compound	symmetry	case	experiment	method	result
hexagonal digallium trisulfide	P61	Cd at the Ga position (Cd_Ga) (site 2 of 2), 1/12 substitution	undoped Ga2S3 (α, monoclinic, Cc): optical gap = 3.44 eV	SCAN0	theoretical largest energy gap near the Fermi level 2.692 eV; theoretical E_gap (HOMO-LUMO) 2.692 eV; total spin moment per cell 1 μB; largest local spin magnetic moment μ_spin 0.405 μB
Y2C3N6	C2/m	-	-	HSE	theoretical largest energy gap near the Fermi level 3.570 eV; theoretical E_gap (HOMO-LUMO) 3.570 eV
K4MnCl6 (potassium hexachloromanganate(II))	Im-3m	Br at the Cl position (Br_Cl), 1/18 substitution	-	HSE	theoretical largest energy gap near the Fermi level 4.449 eV; theoretical E_gap (HOMO-LUMO) 4.449 eV; total spin moment per cell 15 μB; largest local spin magnetic moment μ_spin 4.627 μB
Cs4Cu2SbBi	Amm2	neutral vacant Cs site (Va_Cs) (16-fold site), 32-atom host supercell	-	DD-RSH-CAM	theoretical largest energy gap near the Fermi level 1.363 eV; total spin moment per cell 1 μB; largest local spin magnetic moment μ_spin 0.093 μB
MoI3	Pmmn	-	-	HSE	theoretical largest energy gap near the Fermi level 2.533 eV; theoretical E_gap (HOMO-LUMO) 2.533 eV; largest local spin magnetic moment μ_spin 2.313 μB
Ba2ScAsO6	Fm-3m	N substituting for O, 1 in 24	-	GGA-PBEsol	theoretical largest energy gap near the Fermi level 2.089 eV; theoretical E_gap (HOMO-LUMO) 0.000 eV
potassium sodium magnesium phosphide KNaMg2P2	P4mm	neutral interstitial Mg (Mg_i), 24-atom host supercell	-	PBE0-1/3	theoretical largest energy gap near the Fermi level 1.125 eV; theoretical E_gap (HOMO-LUMO) 0.875 eV
Mg2SiO4 (dimagnesium silicate)	Cmc21	-	Mg2SiO4 (forsterite, Pnma): band gap = 7.8 eV	vdW-DF-cx	theoretical largest energy gap near the Fermi level 4.875 eV; theoretical E_gap (HOMO-LUMO) 4.875 eV